First-principles data

| crystal | case | functional | remark | classical hole capture barrier at charge -1 from the configuration coordinate diagram [eV] | Marcus barrier for valence-band hole capture by the -1 charge state [eV] |
|---|---|---|---|---|---|
| baddeleyite-type hafnium dioxide | O vacancy defect complexed with Hf-site Lu (VO–LuHf), at the O site with 3 Hf neighbors (average distance 2.08 Å), spin moment 1 μB in the 0 charge state and 0 μB in the -1 charge state | DFT-r2SCAN | the host also self-traps holes; such barriers missed their lab check, and real ones can be far lower | 2.33 | 2.40 |